Computed values

crystal  case  method  remark  result
bare W(110)  dichlorobis(cyclopentadienyl)hafnium adsorbed on a full inhibitor layer of aniline (bound by aniline → C6H6N* + ½ H2; 2.7 per nm²), less one molecule per cell,, 1.48 nm² cell  transition-state theory on rev-vdW-DF2//r2SCAN+rVV10  not checked against measurements; with estimated vibrations  Arrhenius activation energy of molecular desorption at 250 °C 1.27 eV; common logarithm of k_des in s⁻¹ for the molecularly adsorbed species leaving intact at 150 °C 3.6; common logarithm of k_des in s⁻¹ for the molecularly adsorbed species leaving intact at 250 °C 6.5; common logarithm of k_des in s⁻¹ for the molecularly adsorbed species leaving intact at 350 °C 8.5
TiN(111) capped with a complete F layer in place of the next N layer  reaction F* + Hf(NMe2)4 → NMe2* + HfF(NMe2)3 (Hf(NMe2)4 = tetrakis(dimethylamido)hafnium), surface cell area 0.93 nm², p = 10 Pa  transition-state theory on r2SCAN+rVV10  this method missed its lab check on sticking probabilities; crowded by its periodic images; the product isn't quite the equation's; the saddle may be that of another motion  log10 of the net rate per site in s⁻¹ at 150 °C, ignoring competing reactions -16.3; log10 of the net rate per site in s⁻¹ at 250 °C, ignoring competing reactions -14.2; log10 of the net rate per site in s⁻¹ at 350 °C, ignoring competing reactions -12.8; log10 of the net rate per site in s⁻¹ at 450 °C, ignoring competing reactions -11.7
hydroxylated monoclinic ZrO2(-111), with 4.5 bridging OH per nm², carrying the product of Mo(PhEt)2 → Mo(PhEt)* + PhEt  reaction Mo(PhEt)* + H2 → Mo(H2)* + PhEt (with the co-reactant's H-H bond parted), A = 1.33 nm² per cell  r2SCAN+rVV10  the precursor's own reaction is doubtful; the saddle covers only an earlier part of the step  Mo–H separation at the saddle point for the bond that forms 2.63 Å; Mo-C interatomic distance at the TS geometry (min. of 6 bonds broken in the reaction) 2.21 Å; longest molybdenum–carbon distance in the transition state among the 6 such bonds broken in the reaction 2.28 Å; lower limit on the imaginary-mode wavenumber at the TS 159 cm⁻¹
amorphous HfO2 surface with an OH density of 6.7 nm⁻²  reaction O-H* + Y(MeCp)3 → O-Y(MeCp)2* + MeCpH (Y(MeCp)3 = tris(methylcyclopentadienyl)yttrium) at a full inhibitor layer of aniline (bound by aniline + OH* → C6H6N* + H2O; 4.2 per nm²), less one molecule per cell,, A = 1.19 nm² per cell  rev-vdW-DF2//r2SCAN+rVV10  not checked against measurements; a surface atom is drawn up, over an unknown barrier; an unconfirmed saddle; one patch of a glass that a learned potential made  TS energy relative to separated reactants 1.59 eV; activation barrier from the adsorbed state 2.44 eV; inhibitor-induced shift in transition-state energy (inhibited minus uninhibited surface, each at its best site) 2.41 eV
bare Ru(0001)  reaction CCTBA → Co2(CO)5(C6H10)* + CO* (CCTBA = dicobalt hexacarbonyl tert-butylacetylene) at a full inhibitor layer of butanethiol (bound by BuSH → C4H9S* + ½ H2; 5.7 per nm²), 1.57 nm² cell, gas at 10 Pa  transition-state theory on r2SCAN+rVV10  not checked against measurements; a surface atom is drawn up, over an unknown barrier; from a constrained structure, not a true saddle; the final products' energy is unknown; the inhibitors move aside, over an unknown barrier; with estimated vibrations  log10 of the net rate per site in s⁻¹ at 150 °C, ignoring competing reactions -62.3; log10 of the net rate per site in s⁻¹ at 250 °C, ignoring competing reactions -51.5; log10 of the net rate per site in s⁻¹ at 350 °C, ignoring competing reactions -44.1
amorphous SiO2 surface with an OH density of 4.1 nm⁻²  reaction O-[C3H9Si]* + AlH3(NMe3) → O-AlH2(NMe3)* + [C3H9Si]H (AlH3(NMe3) = trihydrido(trimethylamine)aluminium) at a full inhibitor layer of (dimethylamino)trimethylsilane (bound by SiMe3(NMe2) + H* → SiC3H9* + C2H7N; 2.8 per nm²), A = 1.45 nm² per cell  r2SCAN+rVV10  one patch of a glass that a learned potential made; the slab has a lower form  Si–H distance between the reacting atoms in the transition state 1.72 Å; Al–O distance between the reacting atoms in the transition state 1.98 Å; Si–O distance between the reacting atoms in the transition state 1.94 Å; Al–H distance between the reacting atoms in the transition state 1.67 Å
amorphous Al2O3 surface with an OH density of 7.2 nm⁻²  reaction O-H* + Ru(acac)2(CO)2 → O-Ru(acac)(CO)2* + Hacac (Ru(acac)2(CO)2 = bis(acetylacetonato)dicarbonylruthenium), A = 2.22 nm² per cell  optB88-vdW//r2SCAN+rVV10  not checked against measurements; one patch of a glass that a learned potential made; the slab has a lower form  reaction energy to the adsorbed products, relative to the separated reactants -0.84 eV; reaction energy from the separated reactants to the separated products 0.81 eV; gaseous product desorption energy 1.65 eV
amorphous WO3 with 4.1 OH per nm² (a model of tungsten's native oxide), carrying the product of O-H* + Ru(dmbd)(CO)3 → O-Ru(CO)3(dmbd·H)*  reaction Ru(CO)3(dmbd·H)* + H2 → RuH(CO)3* + dmbd·H2, 1.46 nm² cell, gas at 10 Pa  transition-state theory on optB88-vdW//r2SCAN+rVV10  not checked against measurements; a higher saddle may lie on the way; one patch of a glass that a learned potential made  log10 of the net rate per site in s⁻¹ at 150 °C, ignoring competing reactions -9.1; log10 of the net rate per site in s⁻¹ at 250 °C, ignoring competing reactions -6.6; log10 of the net rate per site in s⁻¹ at 350 °C, ignoring competing reactions -4.9; log10 of the net rate per site in s⁻¹ at 450 °C, ignoring competing reactions -3.7
unpassivated (111)-oriented CoSi2 with a terminal Si-Co-Si trilayer  HfCl4 adsorbed on a full inhibitor layer of butanethiol (bound by BuSH → C4H9S* + H*; 3.6 per nm²), less one molecule per cell,, surface cell area 1.10 nm², p = 10 Pa  transition-state theory on optB88-vdW//r2SCAN+rVV10  not checked against measurements; with estimated vibrations  log10 of the equilibrium fractional coverage of the molecular (non-dissociated) precursor state at 250 °C, ignoring its reactions -5.5
clean (111) surface of copper  reaction RuO4 → RuO4* (between the inhibitors) at a full inhibitor layer of thiophene (bound by thiophene → C4H3S* + ½ H2; 4.7 per nm²), A = 1.48 nm² per cell  r2SCAN+rVV10  not checked against measurements; the inhibitors move aside, over an unknown barrier; the top may be a constrained point on the way into the layer  TS energy relative to separated reactants -0.61 eV
hydroxylated rutile-type SnO2(110) with 4.7 μ1-OH and 4.7 μ2-OH per nm²  reaction O-H* + MoF6 → O-MoF5* + HF, surface cell area 1.29 nm², p = 10 Pa  transition-state theory on r2SCAN+rVV10  this method missed its lab check on sticking probabilities; a lower path may exist; a proton moves first, over the path's highest saddle; other bonds change too; sensitive to the slab's thickness  common logarithm of the rate coefficient for the reverse process (per second) at 250 °C 10.7; log10 of the reaction probability per impingement at T = 250 °C -0.2
Si0.5Ge0.5(100) whose mixed Si-Ge dimers bear OH on Si and H on Ge, on alternating sides of the row  reaction O-H* + MoCl5 → O-MoCl4* + HCl at a full inhibitor layer of (dimethylamino)trimethylsilane (bound by SiMe3(NMe2) + H* → SiC3H9* + C2H7N; 3.3 per nm²), less one molecule per cell,, A = 1.22 nm² per cell  optB88-vdW//r2SCAN+rVV10  not checked against measurements; one random arrangement of the alloy  reaction energy to the adsorbed products, relative to the separated reactants -1.13 eV; reaction energy from the separated reactants to the separated products -0.93 eV